Relaxed structures from a DFT study of Si on Ga's site in GaP (F-43m)

They can include metastable forms, forms that only their symmetry keeps from distorting, and reference structures, such as a clean host or a free molecule. Many lattices were held, and may come from another functional. Learned potentials proposed many of the starting structures, and made any amorphous part.

A supercell with the defect (31 Ga, 32 P and 1 Si atoms, charge +1), relaxed in r2SCAN:
64
Lattice="0 0 10.9039 0 10.9039 0 -10.9039 0 0" pbc="T T T"
Si -5.452 0 0
Ga 0.001 0 0
Ga -8.179 2.727 0.024
Ga -5.452 5.452 0
Ga -0.002 5.454 0.001
Ga -2.726 8.178 0.027
P -4.13 1.318 1.322
P -6.769 9.582 1.322
P -9.546 1.363 1.364
P -6.815 4.094 1.363
P -1.372 4.077 1.362
P -9.528 6.825 1.362
P -4.085 6.804 1.366
P -1.352 9.538 1.366
Ga -8.176 0.027 2.724
Ga -5.48 2.724 2.724
Ga -0.003 2.73 2.727
Ga -2.721 5.446 2.73
Ga -8.182 5.456 2.727
Ga -10.898 8.174 2.73
Ga -5.423 8.178 2.726
Ga -2.725 10.877 2.726
P -6.815 1.363 4.099
P -1.373 1.363 4.079
P -9.542 4.09 4.089
P -4.09 4.076 4.079
P -6.813 6.826 4.078
P -1.361 6.814 4.09
P -9.528 9.542 4.08
P -4.085 9.538 4.1
Ga -2.725 2.73 5.448
Ga -8.181 8.177 5.448
Ga -5.452 0 5.452
Ga -0.002 -0.001 5.45
Ga -8.183 2.731 5.454
Ga -5.45 5.454 5.45
Ga -0.001 5.453 5.451
Ga -2.721 8.174 5.458
P -9.532 1.363 6.825
P -4.088 1.363 6.81
P -6.814 4.08 6.825
P -1.363 4.09 6.814
P -9.542 6.815 6.814
P -4.09 6.825 6.828
P -6.815 9.541 6.81
P -1.372 9.542 6.828
Ga -2.728 0.027 8.18
Ga -5.427 2.727 8.177
Ga 0.001 2.732 8.173
Ga -8.183 5.451 8.173
Ga -2.725 5.456 8.174
Ga -5.48 8.18 8.18
Ga -0.003 8.177 8.174
Ga -8.179 10.88 8.177
P -1.353 1.363 9.541
P -9.532 4.08 9.541
P -4.088 4.094 9.541
P -6.815 6.805 9.541
P -1.373 6.826 9.541
P -9.545 9.54 9.541
P -6.77 1.319 9.585
P -4.13 9.582 9.586
Ga -2.728 2.724 10.877
Ga -8.176 8.18 10.877

A supercell with the defect (31 Ga, 32 P and 1 Si atoms, charge +1), relaxed in HSE06:
64
Lattice="0 0 10.9039 0 10.9039 0 -10.9039 0 0" pbc="T T T"
Si -5.452 0 0
Ga 0.001 0 0
Ga -8.178 2.726 0.024
Ga -5.451 5.451 0
Ga -0.001 5.454 0.002
Ga -2.726 8.179 0.027
P -4.133 1.316 1.319
P -6.767 9.585 1.319
P -9.546 1.364 1.363
P -6.815 4.094 1.363
P -1.373 4.077 1.362
P -9.528 6.826 1.362
P -4.086 6.805 1.365
P -1.353 9.539 1.365
Ga -8.175 0.027 2.724
Ga -5.479 2.723 2.724
Ga -0.003 2.729 2.728
Ga -2.722 5.446 2.73
Ga -8.181 5.456 2.728
Ga -10.898 8.174 2.73
Ga -5.425 8.179 2.725
Ga -2.726 10.877 2.725
P -6.815 1.363 4.098
P -1.374 1.363 4.078
P -9.542 4.09 4.089
P -4.09 4.077 4.078
P -6.814 6.826 4.078
P -1.362 6.814 4.09
P -9.528 9.542 4.079
P -4.086 9.539 4.099
Ga -2.724 2.73 5.449
Ga -8.181 8.176 5.449
Ga -5.452 0 5.453
Ga -0.001 -0.001 5.451
Ga -8.182 2.73 5.454
Ga -5.45 5.453 5.451
Ga -0.001 5.453 5.451
Ga -2.722 8.174 5.457
P -9.531 1.363 6.825
P -4.089 1.364 6.81
P -6.815 4.079 6.825
P -1.363 4.09 6.814
P -9.542 6.815 6.814
P -4.09 6.826 6.827
P -6.815 9.541 6.81
P -1.373 9.542 6.827
Ga -2.728 0.027 8.181
Ga -10.902 2.731 8.174
Ga -5.428 2.726 8.178
Ga -8.182 5.45 8.174
Ga -2.724 5.455 8.175
Ga -5.478 8.181 8.181
Ga -0.003 8.176 8.175
Ga -8.178 10.88 8.178
P -1.354 1.363 9.541
P -9.531 4.08 9.542
P -4.089 4.094 9.54
P -6.814 6.806 9.541
P -1.374 6.826 9.542
P -9.546 9.541 9.54
P -6.768 1.316 9.588
P -4.133 9.585 9.588
Ga -2.728 2.723 10.877
Ga -8.175 8.18 10.877

A supercell with the defect (31 Ga, 32 P and 1 Si atoms, charge +1), relaxed in PBEsol:
64
Lattice="0 0 10.9039 0 10.9039 0 -10.9039 0 0" pbc="T T T"
Si -5.452 0 0
Ga 0.001 0 0
Ga -8.179 2.728 0.024
Ga -5.452 5.452 0
Ga -0.002 5.454 0.002
Ga -2.725 8.177 0.027
P -4.126 1.321 1.326
P -6.773 9.578 1.326
P -9.546 1.364 1.363
P -6.815 4.094 1.363
P -1.372 4.077 1.362
P -9.528 6.825 1.362
P -4.085 6.803 1.366
P -1.351 9.538 1.366
Ga -8.176 0.027 2.724
Ga -5.479 2.724 2.724
Ga -0.003 2.73 2.727
Ga -2.721 5.446 2.731
Ga -8.181 5.456 2.727
Ga -10.898 8.174 2.731
Ga -5.424 8.177 2.727
Ga -2.725 10.877 2.727
P -6.815 1.363 4.099
P -1.373 1.363 4.079
P -9.542 4.09 4.089
P -4.09 4.077 4.079
P -6.814 6.825 4.079
P -1.361 6.814 4.09
P -9.528 9.542 4.08
P -4.085 9.538 4.1
Ga -2.725 2.73 5.449
Ga -8.181 8.177 5.449
Ga -5.452 0 5.452
Ga -8.183 2.731 5.453
Ga -5.45 5.454 5.45
Ga -0.001 5.453 5.451
Ga -2.721 8.174 5.458
Ga -0.002 10.903 5.45
P -9.533 1.364 6.824
P -4.089 1.364 6.81
P -6.815 4.08 6.824
P -1.363 4.09 6.814
P -9.542 6.815 6.814
P -4.09 6.825 6.827
P -6.815 9.541 6.81
P -1.372 9.542 6.827
Ga -2.728 0.028 8.18
Ga -5.429 2.727 8.177
Ga 0.001 2.732 8.173
Ga -8.183 5.451 8.173
Ga -2.725 5.456 8.174
Ga -5.479 8.18 8.18
Ga -0.003 8.177 8.174
Ga -8.18 10.881 8.176
P -1.353 1.363 9.541
P -9.532 4.081 9.541
P -4.089 4.094 9.54
P -6.814 6.805 9.541
P -1.373 6.825 9.541
P -9.546 9.541 9.54
P -6.774 1.322 9.582
P -4.126 9.578 9.583
Ga -2.728 2.724 10.876
Ga -8.176 8.18 10.876

A supercell with the defect (31 Ga, 32 P and 1 Si atoms, charge +1), relaxed in RPBE:
64
Lattice="0 0 10.9039 0 10.9039 0 -10.9039 0 0" pbc="T T T"
Si -5.452 0 0
Ga 0.001 0 0
Ga -8.178 2.726 0.023
Ga -5.452 5.451 0
Ga -0.002 5.454 0.002
Ga -2.727 8.179 0.026
P -4.132 1.315 1.32
P -6.767 9.585 1.319
P -9.546 1.363 1.363
P -6.815 4.094 1.363
P -1.373 4.076 1.362
P -9.528 6.826 1.362
P -4.086 6.804 1.366
P -1.352 9.538 1.366
Ga -8.174 0.027 2.723
Ga -5.479 2.723 2.723
Ga -0.004 2.73 2.727
Ga -2.722 5.446 2.73
Ga -8.182 5.456 2.727
Ga -10.898 8.174 2.73
Ga -5.425 8.179 2.725
Ga -2.727 10.878 2.725
P -6.814 1.363 4.1
P -1.374 1.362 4.078
P -9.542 4.09 4.089
P -4.09 4.076 4.079
P -6.814 6.826 4.078
P -1.361 6.814 4.09
P -9.528 9.542 4.078
P -4.086 9.538 4.1
Ga -2.725 2.73 5.448
Ga -5.451 5.454 5.45
Ga -8.182 8.177 5.448
Ga -0.002 10.903 5.45
Ga -5.452 0 5.453
Ga -8.183 2.731 5.453
Ga -0.001 5.453 5.451
Ga -2.722 8.174 5.458
P -9.531 1.363 6.825
P -4.089 1.363 6.81
P -6.814 4.079 6.825
P -1.363 4.09 6.814
P -9.542 6.815 6.814
P -4.09 6.826 6.828
P -6.815 9.541 6.81
P -1.373 9.542 6.828
Ga -2.729 0.027 8.182
Ga -10.902 2.732 8.173
Ga -5.429 2.726 8.178
Ga -8.183 5.451 8.173
Ga -2.725 5.456 8.174
Ga -5.479 8.182 8.181
Ga -0.004 8.177 8.174
Ga -8.177 10.881 8.178
P -1.352 1.362 9.542
P -9.531 4.08 9.542
P -4.089 4.094 9.541
P -6.814 6.805 9.541
P -1.374 6.826 9.542
P -9.546 9.541 9.541
P -6.767 1.316 9.588
P -4.132 9.585 9.589
Ga -2.729 2.722 10.877
Ga -8.174 8.181 10.877
